crystal, case, theory, remark, log₁₀[k∞(100 °C)/(cm³ molec⁻¹ s⁻¹)], log₁₀[k∞(200 °C)/(cm³ molec⁻¹ s⁻¹)], log₁₀[k∞(300 °C)/(cm³ molec⁻¹ s⁻¹)], log₁₀[k∞(400 °C)/(cm³ molec⁻¹ s⁻¹)]
gas-phase oxygen atom transfer reaction RhCl3 + N2O → RhOCl3 + N2, -, transition-state theory with Eckart tunneling on CCSD(T)//ωB97X-D3(BJ), "the same calculation in ωB97M-V missed its lab check on rates; a ground state's spin is unsure; a large T1 diagnostic; its basis overbinds saddles with such heavy atoms, so the barrier is probably too low", -21.6, -19.7, -18.4, -17.5
gas-phase reaction C6H5NH2 + Si(OCH3)(OSiH3)3 → Si(OH)(OSiH3)3 + C6H5NHCH3, second reactant: a molecular model of a methoxy group; surface modeled: silica, transition-state theory with Eckart tunneling on PW6B95-D3(BJ)//ωB97X-D3(BJ), not checked against measurements, -54.0, -46.1, -40.9, -37.3
gas-phase reaction Hf(CH3O)(MeCp)2(CH3) + cyclo[NHSiH2NHSiH2] → Hf(cyclo[NSiH2NHSiH2])(MeCp)2(CH3) + CH3OH, second reactant: a molecular model of a silazane ring of two Si; surface modeled: silicon nitride, transition-state theory with Eckart tunneling on r2SCAN-D4//ωB97X-D3(BJ), "not checked against measurements; a structure keeps a stray imaginary mode; part of the path wasn't followed, so the barrier may be higher", -23.2, -21.9, -20.9, -20.3
gas-phase abstraction pathway from SnCl4 + CH3 to SnCl3 + CH3Cl, -, transition-state theory with Eckart tunneling on CCSD(T)//ωB97X-D3(BJ), "this method's rates of abstraction were about tenfold off measurements; its basis overbinds saddles with such heavy atoms, so the barrier is probably too low", -20.3, -18.6, -17.5, -16.7
gas-phase protolysis MoOF4 + HN(CH3)2 → MoO(N(CH3)2)F3 + HF, -, transition-state theory with Eckart tunneling on PBE0-D3(BJ)//ωB97X-D3(BJ), the same calculation in ωB97M-V missed its lab check on rates, -17.7, -16.9, -16.4, -16.1
the gas-phase oxidative addition Ru(CO)4 + SiH2Cl2 → Ru(SiH2Cl)Cl(CO)4, -, transition-state theory with Eckart tunneling on PBE0-D3(BJ)//ωB97X-D3(BJ), "the same calculation in ωB97M-V missed its lab check on rates; overstated, as the saddle lies below the reactants; may be far slower at low pressure", -15.4, -15.4, -15.3, -15.3
gas-phase conversion of SiH(CH3)3 to Si(CH3)3(OCH3) via protonolysis by CH3OH with release of H2, -, transition-state theory with Eckart tunneling on CCSD(T)//ωB97X-D3(BJ), the same calculation in ωB97M-V missed its lab check on rates, -34.7, -30.3, -27.5, -25.5
formation of WH(NH2)(CO)5 from W(CO)5 and NH3 by gas-phase oxidative addition, -, transition-state theory with Eckart tunneling on r2SCAN-D4//ωB97X-D3(BJ), the same calculation in ωB97M-V missed its lab check on rates; may be far slower at low pressure; the pair may be trapped as a complex, -24.1, -21.7, -20.1, -19.0
gas-phase ligand exchange between WOCl4 and Al(CH3)3 to form WO(CH3)Cl3 and Al(CH3)2Cl, -, transition-state theory with Eckart tunneling on PBE0-D3(BJ)//ωB97X-D3(BJ), "not checked against measurements; overstated, as the saddle lies below the reactants", -11.5, -12.2, -12.7, -13.0
gas-phase conversion of SnCl4 to SnCl3I via protonolysis by HI with release of HCl, -, transition-state theory with Eckart tunneling on ωB97M-V//ωB97X-D3(BJ), this method missed its lab check on rates, -24.4, -21.9, -20.3, -19.1
gas-phase reaction Hf(CH3O)(MeCp)2(CH3) + Si(NH2)4 → Hf(NHSi(NH2)3)(MeCp)2(CH3) + CH3OH, second reactant: a molecular model of an amino group; surface modeled: silicon nitride, transition-state theory with Eckart tunneling on PW6B95-D3(BJ)//ωB97X-D3(BJ), not checked against measurements, -25.3, -23.4, -22.2, -21.4
gas-phase abstraction pathway from TaCl5 + CH3 to TaCl4 + CH3Cl, -, transition-state theory with Eckart tunneling on r2SCAN-D4//ωB97X-D3(BJ), not checked against measurements; strong spin-orbit coupling is left out, -16.5, -15.7, -15.1, -14.7
gas-phase reaction SiCl(CH3)3 + B(OH)(OSiH3)2 → Si(CH3)3(OB(OSiH3)2) + HCl, second reactant: a molecular model of boron's hydroxyl; surface modeled: silica, transition-state theory with Eckart tunneling on PW6B95-D3(BJ)//ωB97X-D3(BJ), not checked against measurements, -32.4, -28.8, -26.5, -24.8
gas-phase reaction SiCl(CH3)3 + Si(NH2)(OSiH3)3 → Si(CH3)3(NHSi(OSiH3)3) + HCl, second reactant: a molecular model of an amino group on oxide; surface modeled: silicon oxynitride, transition-state theory with Eckart tunneling on ωB97M-V//ωB97X-D3(BJ), not checked against measurements, -28.7, -26.4, -24.9, -23.8
the gas-phase abstraction RhCl(CO)2 + H → Rh(CO)2 + HCl, -, transition-state theory with Eckart tunneling on PW6B95-D3(BJ)//ωB97X-D3(BJ), "not checked against measurements; in ωB97M-V at 300 °C it's limited by collisions, so only an upper bound; part of the path wasn't followed, so the barrier may be higher; overstated, as the saddle lies below the reactants", -8.7, -8.6, -8.6, -8.5
the gas-phase ligand exchange SiH(CH3)3 + AlH3 → SiH2(CH3)2 + AlH2(CH3), -, transition-state theory with Eckart tunneling on ωB97M-V//ωB97X-D3(BJ), not checked against measurements, -25.2, -22.8, -21.2, -20.0